[a search for surface states (r2SCAN)] AgGaSi₃H₂Br₃ (space group P1̄, triclinic): calculated total in-gap energy width of surface states = 0.00 eV, calculated in-gap extent of occupied surface states above the bulk VBM = 0.00 eV, calculated extension of empty surface states into the gap from the conduction band edge = 0.00 eV
[r2SCAN+rVV10] RuGa2Sb6 (space group P-1): atomic volume = 26.2 Å³/atom
[r2SCAN meta-GGA] Ca₂SnTe₃ (space group I4/mmm, tetragonal): calculated bandgap energy = 0.86 eV
[r2SCAN meta-GGA] Ni7Si (space group P4/mmm): mean formation energy of a set of vacancies = 1.32 eV